Computed values

At the EAM (force field) level, Co4PtNi3 (R3m) shows a single-crystal elastic constant C44 of 56.77 GPa, a Poisson's ratio (Hill) of 0.344, a polycrystalline P-wave velocity of 4.905 km s⁻¹, a speed of sound (shear waves, polycrystal) of 2.395 km s⁻¹ and an elastic-constant Debye temperature TD of 354.7 K. At the PBEsol level, neutral antisite Al on the Ti sublattice in Ti2MnFePt2Al2 (P-4m2) (supercell of 32 atoms) shows an avg. 1NN radial relaxation around the defect (+ outward, − inward) of -0.013 Å and a displacement d_max of the most displaced host atom of 0.031 Å. At the r2SCAN+SOC level, a neutral Pt monovacancy (site 5 of 5) in Pt12AgZn3 (P4/mmm) (pure-element reservoirs, 32-atom supercell) (remark: doubtful: it includes the strain energy of another functional's geometry) shows a defect formation energy of 1.10 eV. At the r2SCAN+D3(BJ) level, neutral antisite Sn on the Hf sublattice (site 1 of 4) in Hf4SnSe9Te (Cm) (supercell of 30 atoms) shows an avg. 1NN radial relaxation around the defect (+ outward, − inward) of 0.051 Å and a displacement d_max of the most displaced host atom of 0.080 Å. At the HSE06 level, MgCu2In(110) surface (Fm-3m) (4.4 Å thick film) shows a calculated band gap of 0.00 eV. At the BEEF-vdW level, the (100) surface of InGa3Al2P6 (C2) (5.9 Å film) (remark: doubtful: it includes the strain energy of another functional's geometry) shows a surface energy per unit area of 0.92 J/m². At the HSE12s level, YAgAl (P-6m2) shows a calculated band gap of 0.00 eV. At the GAM level, Y2Cu3Ga2 (C2/m) shows a density of electronic states g(E) within roughly 0.4 eV on either side of the Fermi level of 0.569 states/eV per atom. At the HSE06 level, a neutral Sr monovacancy in a sheet of Sr2CaI6 (pure-element reservoirs, 45-atom supercell) shows a defect formation energy of 7.93 eV. At the r2SCAN+D3(BJ) level, a neutral S monovacancy (site 4 of 4) in ZrW2MoS8 (Cm) (pure-element reservoirs, 24-atom supercell) shows a defect formation energy of 2.46 eV. According to DD-r2SCANH, Lu at the Ca position in Na3Ca3AlSb4 (P6_3mc) (1/12 substitution) (remark: doubtful) has a total spin magnetic moment of the cell of 1 μ_B. According to PET-OMat-S (machine-learned potential), InAl2GaAs2Sb2 (Cm) has a bulk modulus B of 50 GPa. According to r2SCAN+SOC, Tl at the Al position in Ni4AlGe (Pmc2_1) (1/4 substitution) has a density of electronic states g(E) within roughly 0.4 eV on either side of the Fermi level of 0.534 states/eV per atom. According to vdW-DF-cx, BaCa3Pd2O6 (C2) (remark: doubtful: the cell and its end members may not have kept one structure) has a ΔE_mix vs. Immm Ba2PdO3 and Immm Ca2PdO3 of 40.81 meV atom⁻¹. According to MACE-MPA-0 (machine-learned potential), neutral antisite Ga on the Ti sublattice (14-fold site) in Ti4GaC2 (Cmcm) (pure-element reservoirs, 42-atom supercell) has a defect formation energy of 1.82 eV. According to r2SCAN-L, Zr2ZnN (R-3m) has a density of electronic states g(E) within roughly 0.4 eV on either side of the Fermi level of 0.474 states/eV per atom. At the r2SCAN level, Ti5WRu4 (P4/mmm) shows a density of electronic states g(E) within roughly 0.2 eV on either side of the Fermi level of 0.432 states/eV per atom. According to PBEsol+DMFT, a (110) slab of Fe4Ir (thickness ≈ 9 Å, indexed as {310} in the underlying cubic cell, Mo substituted for the outermost Fe) has a largest local d moment surviving at long times in the paramagnet of 2.022 μ_B and a largest unscreened (instantaneous) d-shell local moment of 2.481 μ_B. According to HISS, a (110) slab of Sr2SnO4 (strontium orthostannate) (Cmce) (13.0 Å thick film) has an electron affinity (EA) of 2.05 eV. According to PBEsol, Ti6C2O (P4_2/mnm) has a density of electronic states g(E) within roughly 0.4 eV on either side of the Fermi level of 0.573 states/eV per atom, a Voigt–Reuss–Hill shear modulus of 120.1 GPa, a VRH-averaged elastic modulus E of 299.9 GPa, a single-crystal elastic constant C11 of 315.5 GPa, a single-crystal elastic constant C12 of 164.5 GPa and a single-crystal elastic constant C13 of 105.1 GPa. According to HSE06, a sheet of Bi2Sb4SeTe8 (remark: doubtful) has an electron affinity (EA) of 4.27 eV. According to PBEsol, Mo at the Ti position (16-fold site) in eta-carbide-type Ti4Ni2O (1/16 substitution) has a lattice parameter along the a axis of 11.18 Å, a mean distance between the dopant and its 2 nearest neighbours of 2.103 Å and a ΔV_atom/V_atom of -0.104 %. According to HSE06, Ag3AsO4 (silver arsenate) (P-43n) has a density of electronic states g(E) within roughly 0.4 eV on either side of the Fermi level of 0.002 states/eV per atom. At the PET-MAD-S 1.6 (machine-learned potential) level, Y5AgSe2S2 (C2/m) shows a bulk modulus B of 77 GPa.